- orthorhombic Ba₂PdS₃ (space group #71): r2SCAN+rVV10 optical dielectric constant (real part, 633 nm) 5.7, imaginary permittivity ε″ at 633 nm 1.7
- orthorhombic HfZrNi (space group #46): r2SCAN optical dielectric constant (real part, 633 nm) -7.5, imaginary permittivity ε″ at 633 nm 22
- tetragonal Mg₄AlSn (space group #123): r2SCAN optical dielectric constant (real part, 633 nm) 30, imaginary permittivity ε″ at 633 nm 16
- orthorhombic W₂BeB (space group #38): r2SCAN optical dielectric constant (real part, 633 nm) -0.80, imaginary permittivity ε″ at 633 nm 16
- tetragonal Ti₂Ni₉Pd (space group #123): r2SCAN optical dielectric constant (real part, 633 nm) -3.7, imaginary permittivity ε″ at 633 nm 32
- tetragonal La₂Ni₄AlSi₃ (space group #115): r2SCAN optical dielectric constant (real part, 633 nm) 0.04, imaginary permittivity ε″ at 633 nm 14
- orthorhombic AgTe₅ (space group #63): r2SCAN+rVV10 optical dielectric constant (real part, 633 nm) -26, imaginary permittivity ε″ at 633 nm 19
- Ca2Ir2Ge2C (space group C2/m): r2SCAN optical dielectric constant (real part, 633 nm) 4.2, imaginary permittivity ε″ at 633 nm 13